Calculated properties

Calculations on orthorhombic SrVO₂(SeO₃)F [Pbca, orthorhombic] with r2SCAN yield an E_above_hull of 0.0 meV per atom, a cohesive energy (E_coh) of 5.07 eV atom⁻¹ and a D_calc of 4.14 g/cm³.
With r2SCAN, we obtain for tetragonal MnPt₃Zn₂ [P4/mmm, tetragonal] a density of states at the Fermi level of 0.23 per eV per atom.
Calculations on La2Co5Zn12 [R-3m] with r2SCAN yield a formation enthalpy of -0.17 eV atom⁻¹.
Calculations on ε-HfH2 [I4/mmm] with r2SCAN yield a rigidity modulus of 24.5 GPa, an elastic modulus of 69.7 GPa, a Poisson's ratio (μ) of 0.42, a D_calc of 11.6 g/cm³, a modulus of hydrostatic compression of 153 GPa and a universal anisotropy of 13. When it is measured, the density is 11.4 g/cm³ (tetragonal, 298 K).
Calculations on tetragonal SrAg₄In₄ [I4/m, tetragonal] with r2SCAN yield a formation enthalpy of -0.13 eV atom⁻¹.
With r2SCAN, we obtain for cubic MgIr₇ [Fm3̄m, cubic] an electronic density of states N(EF) with SO coupling of 0.78 per eV per atom and an atomization energy per atom with SOC of 5.97 eV atom⁻¹.
Calculations on orthorhombic Ag₅Zn₆ [Immm, orthorhombic] with r2SCAN yield an occupation n_4d per Ag atom of 9.9, a silver 4d band centre (filled states only, Fermi level at zero) of -5.42 eV, an occupation n_3d per Zn atom of 10 and a zinc 3d band centre (filled states only, Fermi level at zero) of -7.77 eV.
With r2SCAN, we obtain for trigonal Mg₃Zn₈Sn [P3m1, trigonal] an unscreened plasma frequency of 5.48 eV, an RMS Fermi velocity of 8.60 ×10⁵ m/s, a product of electrical resistivity ρ and carrier mean free path λ of 15.1 ×10⁻¹⁶ Ω m², a lowest plasma frequency ωp of 5.25 eV, a largest principal value of ωp of 5.59 eV and a ρ × λ (best axis) of 14.6 ×10⁻¹⁶ Ω m².
With r2SCAN, we obtain for orthorhombic YFe₇Co₅ [Imm2, orthorhombic] a ρλ along the worst axis of 16.6 ×10⁻¹⁶ Ω m² and a spin polarization P of the electric current of 73 %.
With r2SCAN, we obtain for orthorhombic YAg₂ [Imma, orthorhombic] an Y 4d PDOS at EF (states/eV/Y atom) of 1.21 and an Ag 4d PDOS at EF (states/eV/Ag atom) of 0.043.
With r2SCAN, we obtain for LaYNiIr [Amm2] a Ni–Ir nearest-neighbor distance of 2.64 Å, an Y–Ir nearest-neighbor distance of 2.92 Å and a La–Ni nearest-neighbor distance of 2.96 Å.
Calculations on monoclinic NaGd(SO₄)₂ [P2₁/m, monoclinic] with r2SCAN yield a formation enthalpy of -2.22 eV atom⁻¹.